Simulation summary

We ran PBEsol on the Rh-Ni-Al compound RhNi2Al3 in C2/m and found that its volume per atom is 12.3 Å3/atom.
When a neutral silicon antisite on the germanium site (Si_Ge) (site 3 of 4) in ordered Si0.5Ge0.5 in Pm (simulation box of 32 atoms) is calculated with HSE06, the calculated widest DOS gap near the Fermi level EF is 0.952 eV and the calculated electronic gap between occupied and empty levels is 0.952 eV. As measured, Si0.5Ge0.5 (alloy, amorphous) has an optical gap of 1.43 eV (film, hydrogenated a-Si,Ge:H, about 50 at.% Ge, magnetron sputtered, Tauc plot).
When ordered Cs0.5Rb0.5I in P4/mmm is calculated with HSE06@PBE, the calculated widest DOS gap near the Fermi level EF is 4.478 eV and the calculated electronic gap between occupied and empty levels is 4.478 eV.
When the (10-10) facet of gold iron telluride (AuFeTe2) in P-3m1 (7.2-Å-thick slab) is calculated with PBEsol (remark: doubtful), the D(E) averaged from about 0.2 eV below to about 0.2 eV above EF is 1.031 states/eV per atom.
When substitutional silicon on the gallium site (Si_Ga) in 3C-GaP (6.25% Si doping) is calculated with PBEsol, the lattice parameter a is 5.423 Å, the average nearest-neighbor distance at the 4-coordinate dopant site is 2.277 Å and the relative change in mean atomic volume is -0.871 %.
When Nb3Sb in Pm-3n is calculated with r2SCAN, the D(E) averaged from about 0.4 eV below to about 0.4 eV above EF is 0.671 states/eV per atom.
When substitutional iodine on the sulfur site (I_S) in thallium vanadium sulfide (Tl3VS4) in I-43m (substituted fraction x = 1/16) is calculated with PBEsol, the M_tot per cell is 1 μ_B and the maximum local spin moment is 0.660 μ_B.
We ran PBE on titanium indium oxide (Ti3InO6) in R3 and found that its volume per atom is 11.3 Å3/atom.
When a thin film exposing the (111) face of ordered Mg0.25Cd0.75 (around 10 Å in thickness) is calculated with PBEsol+SOC, the D(E) averaged from about 0.2 eV below to about 0.2 eV above EF is 0.447 states/eV per atom.
When the (100) facet of Nb-W compound NbW in Cmmm (11.3-Å-thick slab) is calculated with PBE, the surface formation energy is 3.32 J/m².
When ordered ZnTe0.75S0.25 in P-43m is calculated with PBEsol (remark: doubtful), the static relative permittivity is 11.4.
We ran PBE on Ga substituting for Si (site 3 of 4) in SiO2 in C2 (25% Ga) and found that its lattice parameter a is 8.106 Å, its cell length b is 12.13 Å, its unit cell dimension c is 5.025 Å, its average nearest-neighbor distance at the 4-coordinate dopant site is 1.841 Å and its relative change in mean atomic volume is 8.785 %.